Calculated properties

r2SCAN run on ordered ZrAs0.5P0.5 (P63/mmc, #194) (remark: metallic, and in good metals electrons carry most of the heat) finished: electronic thermal conductivity at room temperature from the Wiedemann–Franz law (PBEsol) = 32 W/(m K), Pugh ratio (K/G) = 1.64, compressional wave velocity = 6.31 km s⁻¹, transverse elastic wave velocity vt = 3.66 km s⁻¹, average elastic wave velocity vm = 4.06 km s⁻¹, Debye temperature θD = 449 K, glass limit of κ_lat = 1.0 W/(m K)
r2SCAN run on Mo3N2 (R-3c) (remark: metallic, and in good metals electrons carry most of the heat) finished: electron thermal conductivity ke at room temperature (WF law) = 15 W/(m K), Pugh ratio (K/G) = 2.23, compressional wave velocity = 7.57 km s⁻¹, transverse elastic wave velocity vt = 4.01 km s⁻¹, average elastic wave velocity vm = 4.48 km s⁻¹, Debye temperature θD = 594 K, glass limit of κ_lat = 1.7 W/(m K)
r2SCAN run on YHfB4 (P6/mmm, #191) (remark: metallic, and in good metals electrons carry most of the heat) finished: electron thermal conductivity ke at room temperature (WF law) = 90 W/(m K), Pugh ratio (K/G) = 0.99, compressional wave velocity = 7.85 km s⁻¹, transverse elastic wave velocity vt = 5.15 km s⁻¹, average elastic wave velocity vm = 5.64 km s⁻¹, Debye temperature θD = 757 K, glass limit of κ_lat = 2.1 W/(m K)
r2SCAN run on MgTi4SnC2 (P-6m2) (remark: metallic, and in good metals electrons carry most of the heat) finished: electron thermal conductivity ke at room temperature (WF law) = 41 W/(m K), Pugh ratio (K/G) = 1.60, compressional wave velocity = 6.72 km s⁻¹, transverse elastic wave velocity vt = 3.92 km s⁻¹, average elastic wave velocity vm = 4.35 km s⁻¹, Debye temperature θD = 523 K, glass limit of κ_lat = 1.3 W/(m K)
r2SCAN run on Sc4C2SbTe (P-6m2, #187) (remark: metallic, and in good metals electrons carry most of the heat) finished: electronic thermal conductivity at room temperature from the Wiedemann–Franz law (PBEsol) = 24 W/(m K), Pugh ratio (K/G) = 1.69, compressional wave velocity = 6.05 km s⁻¹, transverse elastic wave velocity vt = 3.48 km s⁻¹, average elastic wave velocity vm = 3.86 km s⁻¹, Debye temperature θD = 438 K, glass limit of κ_lat = 1.0 W/(m K)
r2SCAN run on Ti3WZn2 (P4/mmm, #123) (remark: metallic, and in good metals electrons carry most of the heat) finished: electron thermal conductivity ke at room temperature (WF law) = 20 W/(m K), Pugh ratio (K/G) = 2.32, compressional wave velocity = 5.10 km s⁻¹, transverse elastic wave velocity vt = 2.67 km s⁻¹, average elastic wave velocity vm = 2.98 km s⁻¹, Debye temperature θD = 355 K, glass limit of κ_lat = 0.93 W/(m K)
r2SCAN run on Ca3Ni7Zn2 (R-3m, #166) (remark: metallic, and in good metals electrons carry most of the heat) finished: electron thermal conductivity ke at room temperature (WF law) = 21 W/(m K), Pugh ratio (K/G) = 2.28, compressional wave velocity = 5.23 km s⁻¹, transverse elastic wave velocity vt = 2.75 km s⁻¹, average elastic wave velocity vm = 3.07 km s⁻¹, Debye temperature θD = 373 K, glass limit of κ_lat = 0.99 W/(m K)
r2SCAN run on CoGa4Al (I4/mcm) (remark: metallic, and in good metals electrons carry most of the heat) finished: electron thermal conductivity ke at room temperature (WF law) = 8.2 W/(m K), Pugh ratio (K/G) = 2.38, compressional wave velocity = 4.90 km s⁻¹, transverse elastic wave velocity vt = 2.54 km s⁻¹, average elastic wave velocity vm = 2.85 km s⁻¹, Debye temperature θD = 341 K, glass limit of κ_lat = 0.90 W/(m K)
r2SCAN run on TbRhSn (P-62m) (remark: metallic, and in good metals electrons carry most of the heat) finished: electron thermal conductivity ke at room temperature (WF law) = 11 W/(m K), Pugh ratio (K/G) = 2.86, compressional wave velocity = 4.13 km s⁻¹, transverse elastic wave velocity vt = 2.02 km s⁻¹, average elastic wave velocity vm = 2.26 km s⁻¹, Debye temperature θD = 244 K, glass limit of κ_lat = 0.60 W/(m K)
r²SCAN+rVV10 run on Dy4Sb3 (I-43d, #220) (remark: metallic, and in good metals electrons carry most of the heat) finished: electronic thermal conductivity at room temperature from the Wiedemann–Franz law (r2SCAN) = 6.0 W/(m K), Pugh ratio (K/G) = 2.11, compressional wave velocity = 3.72 km s⁻¹, transverse elastic wave velocity vt = 2.00 km s⁻¹, average elastic wave velocity vm = 2.24 km s⁻¹, Debye temperature θD = 222 K, glass limit of κ_lat = 0.48 W/(m K)
r2SCAN run on Ir3Si2 (P-3m1, #164) (remark: metallic, and in good metals electrons carry most of the heat) finished: electron thermal conductivity ke at room temperature (WF law) = 190 W/(m K), Pugh ratio (K/G) = 2.33, compressional wave velocity = 5.28 km s⁻¹, transverse elastic wave velocity vt = 2.76 km s⁻¹, average elastic wave velocity vm = 3.09 km s⁻¹, Debye temperature θD = 380 K, glass limit of κ_lat = 1.0 W/(m K)
r2SCAN run on GdNiIn (P-62m) (remark: metallic, and in good metals electrons carry most of the heat) finished: electronic thermal conductivity at room temperature from the Wiedemann–Franz law (PBEsol) = 15 W/(m K), Pugh ratio (K/G) = 2.39, compressional wave velocity = 3.95 km s⁻¹, transverse elastic wave velocity vt = 2.05 km s⁻¹, average elastic wave velocity vm = 2.29 km s⁻¹, Debye temperature θD = 250 K, glass limit of κ_lat = 0.60 W/(m K)